* Ta4VGe3 in I4/mcm: r²SCAN largest site-resolved magnetic moment 0.81 μB, magnetization 0.00 T, magnitude of the spin polarisation P at the Fermi energy 0.00 %, energy change from FM to the most stable non-FM ordering -9 meV per magnetic atom
* La3PtSn intermetallic in No. 62: r²SCAN+rVV10 (remark: the magnetic order is undecided) largest site-resolved magnetic moment 0.11 μB, magnetization 0.06 T, magnitude of the spin polarisation P at the Fermi energy 13 %
* Ba3Ti3O8 (barium titanium oxide) in No. 2: r²SCAN+U largest site-resolved magnetic moment 0.64 μB, magnetization 0.00 T, energy change from FM to the most stable non-FM ordering -68 meV per magnetic atom
* Fe3Co4Ga intermetallic in No. 123: r²SCAN largest site-resolved magnetic moment 3.07 μB, magnetization 1.90 T, magnitude of the spin polarisation P at the Fermi energy 80 %, energy change from FM to the most stable non-FM ordering 241 meV per magnetic atom
* Ca2V3O8 (calcium vanadium oxide) in No. 12: r²SCAN+U (remark: the magnetic order is undecided) largest site-resolved magnetic moment 0.81 μB, magnetization 0.22 T, energy change from FM to the most stable non-FM ordering 0.0 meV per magnetic atom
* μ-Mo6Co7: r²SCAN (remark: the magnetic order is undecided) largest site-resolved magnetic moment 1.91 μB, magnetization 0.81 T, magnitude of the spin polarisation P at the Fermi energy 13 %, energy change from FM to the most stable non-FM ordering 3 meV per magnetic atom
* AgNb8Mo3O30(O2) in No. 1: r²SCAN (remark: the magnetic order is undecided) largest site-resolved magnetic moment 0.40 μB, magnetization 0.02 T, energy change from FM to the most stable non-FM ordering 0.0 meV per magnetic atom
* SrCrHf7O16 (strontium chromium hafnium oxide) in No. 1: PBE0 (remark: the magnetic order is undecided) largest site-resolved magnetic moment 3.05 μB, magnetization 0.15 T, energy change from FM to the most stable non-FM ordering 0.0 meV per magnetic atom
* Sc23MoSe24S24 in No. 1: r²SCAN (remark: the magnetic order is undecided) largest site-resolved magnetic moment 1.90 μB, magnetization 0.02 T, energy change from FM to the most stable non-FM ordering 0.0 meV per magnetic atom
* Ba6SnSbN2 in P-6m2: r²SCAN largest site-resolved magnetic moment 0.35 μB, magnetization 0.03 T, magnitude of the spin polarisation P at the Fermi energy 72 %, energy change from FM to the most stable non-FM ordering 6 meV per magnetic atom
* Nb3MoO8 (niobium molybdenum oxide) in No. 8: r²SCAN+U+rVV10 largest site-resolved magnetic moment 1.58 μB, magnetization 0.00 T, energy change from FM to the most stable non-FM ordering -41 meV per magnetic atom
* Ti5AgSn3 in P63/mcm: r²SCAN (remark: the magnetic order is undecided) largest site-resolved magnetic moment 0.61 μB, magnetization 0.15 T, magnitude of the spin polarisation P at the Fermi energy 2 %, energy change from FM to the most stable non-FM ordering 2 meV per magnetic atom